Calculated properties

In4Cu7Pd [P-3m1, #164], uniaxial [11-20] strain of -0.5%; WC; DOS near EF (about ±0.4 eV): 0.228 states/eV per atom
Nb3N2O3 [Cmc21]; AM05; DOS near EF (about ±0.4 eV): 0.271 states/eV per atom